Crystal, Case, Method, Remark, Result
a-InGaZnO4 obtained at a quenching rate of 270 K ps⁻¹, "Zn atom (bonded to 6 O at 2.03 to 2.37 Å), pristine, quenched model 4", HSE06 on r2SCAN geometries, such values missed their lab check; a learned potential made the glass, nuclear quadrupole coupling constant C_Q of ⁶⁷Zn 11.9 MHz
amorphous 2:1:2 indium-gallium-zinc oxide, "Zn atom (neighbours O at 1.97, 1.97, 1.98 and 2.16 Å; nearest metal Ga at 2.69 Å; 2.2 Å from the defect) at an O vacancy (charge +2; the missing O was bonded to 1 Ga and 3 Zn; nearest metals Ga at 1.8 Å, Zn at 2.0 Å, Zn at 2.2 Å, Zn at 2.7 Å and In at 3.6 Å)", HSE06 on r2SCAN geometries, such values missed their lab check; a learned potential made the glass, nuclear quadrupole coupling constant C_Q of ⁶⁷Zn 26.3 MHz; quadrupolar asymmetry parameter ηQ 0.44
amorphous In-Zn oxide (In:Zn = 1:1), "Zn atom (bonded to 5 O at 1.93 to 2.27 Å), defect-free, quenched sample 3", r2SCAN with semicore states, such values missed their lab check; a learned potential made the glass, nuclear quadrupole coupling constant C_Q of ⁶⁷Zn -9.4 MHz
amorphous 1:1:2 indium-gallium-zinc oxide, "Zn atom (bonded to 4 O at 1.91 to 2.04 Å), pristine, quenched model 6", DFT (r2SCAN), such values missed their lab check; a learned potential made the glass, nuclear quadrupole coupling constant C_Q of ⁶⁷Zn -18.4 MHz; quadrupolar asymmetry parameter ηQ 0.08
amorphous 1:1:4 indium-gallium-zinc oxide, "Zn atom (bonded to 4 O; 3.91 Å from the defect) at an O vacancy holding one H (charge -1; as H on metal; the missing O was bonded to 4 Zn; nearest metals Zn at 1.1 Å, Zn at 1.6 Å, Zn at 2.2 Å, Zn at 3.2 Å and Zn at 3.3 Å)", DFT (r2SCAN), "such values missed their lab check; a learned potential made the glass; metals trap two of the electrons, and in HSE06 such forms are almost never as stable as charge +1; includes a lasting rearrangement of the glass; the sign means little, as η is near 1", nuclear quadrupole coupling constant C_Q of ⁶⁷Zn -29.5 MHz; quadrupolar asymmetry parameter ηQ 0.97
amorphous ternary oxide containing indium and zinc in a mole ratio of 1 to 3, "Zn atom (bonded to 5 O; 3.66 Å from the defect) at interstitial H (charge -1; as H on metal; nearest metals Zn at 1.6 Å, Zn at 1.8 Å, In at 2.2 Å, Zn at 2.6 Å and Zn at 3.4 Å)", LAK on r2SCAN geometries, such values missed their lab check; a learned potential made the glass; usually not the lowest form at this charge; includes a lasting rearrangement of the glass, nuclear quadrupole coupling constant C_Q of ⁶⁷Zn -8.9 MHz
amorphous ternary oxide containing gallium and zinc in a mole ratio of 1 to 1, "Zn atom (bonded to 5 O; 3.70 Å from the defect) at an O vacancy holding one H (charge -1; as H on metal; the missing O was bonded to 1 Ga and 3 Zn; nearest metals Ga at 1.5 Å, Zn at 1.7 Å, Zn at 1.8 Å, Zn at 2.0 Å and Ga at 3.3 Å)", DFT (r2SCAN), "such values missed their lab check; a learned potential made the glass; metals trap two of the electrons, and in HSE06 such forms are almost never as stable as charge +1", nuclear quadrupole coupling constant C_Q of ⁶⁷Zn -18.0 MHz; quadrupolar asymmetry parameter ηQ 0.32
amorphous 4:2:3 indium-gallium-zinc oxide, "Zn atom (bonded to 4 O at 1.88 to 2.15 Å), pristine, quenched model 5", r2SCAN with semicore states, such values missed their lab check; a learned potential made the glass, nuclear quadrupole coupling constant C_Q of ⁶⁷Zn -30.6 MHz
amorphous ternary oxide containing gallium and zinc in a mole ratio of 1 to 2, "Zn atom (bonded to 4 O; to 5 O without the defect; 2.03 Å from the defect) at an O vacancy (charge 0; the missing O was bonded to 2 Ga and 1 Zn; nearest metals Ga at 1.5 Å, Ga at 1.6 Å, Zn at 2.0 Å, Zn at 2.7 Å and Zn at 3.6 Å)", DFT (r2SCAN), such values missed their lab check; a learned potential made the glass, nuclear quadrupole coupling constant C_Q of ⁶⁷Zn 38.1 MHz; quadrupolar asymmetry parameter ηQ 0.67
amorphous ternary oxide containing gallium and zinc in a mole ratio of 2 to 1, "Zn atom (bonded to 4 O; 3.58 Å from the defect) at an O vacancy (charge 0; the missing O was bonded to 2 Ga and 2 Zn; nearest metals Ga at 1.4 Å, Ga at 1.6 Å, Zn at 2.1 Å, Zn at 2.6 Å and Ga at 3.4 Å)", DFT (r2SCAN), such values missed their lab check; a learned potential made the glass, nuclear quadrupole coupling constant C_Q of ⁶⁷Zn 29.6 MHz; quadrupolar asymmetry parameter ηQ 0.47
amorphous ternary oxide containing indium and zinc in a mole ratio of 1 to 5, "Zn atom (bonded to 4 O; 3.28 Å from the defect) at an O vacancy holding one H (charge -1; as H on metal; the missing O was bonded to 4 Zn; nearest metals Zn at 1.8 Å, Zn at 1.9 Å, Zn at 2.1 Å, Zn at 2.7 Å and Zn at 3.1 Å)", LAK on r2SCAN geometries, "such values missed their lab check; a learned potential made the glass; it may ionize in a larger cell; metals trap two of the electrons, and in HSE06 such forms are almost never as stable as charge +1", nuclear quadrupole coupling constant C_Q of ⁶⁷Zn -18.4 MHz